Simulation summary

DFT (r2SCAN) predicts that F diffusion along the coincidence interface between Ir (111) and the Ta-terminated (0001) face of WC-type TaN (lattices matched 16:13 by surface cells, in-plane rotation 13.9°, TaN lattice strained to fit by 2.7% and 2.7%) (remark: this method missed its lab check; an idealized interface; metastable, as the host can rebuild around the defect) has a ΔE(F_Ir–V_Ir) vs. the lowest-energy F configuration there of 1.74 eV.